DFT results

[r2SCAN meta-GGA] ZrTi3N (space group No. 221): shear modulus = 69.3 GPa, Young's modulus = 181 GPa, Poisson ratio = 0.30, density = 5.43 g/cm³, hydrostatic bulk modulus = 154 GPa, universal anisotropy index = 0.44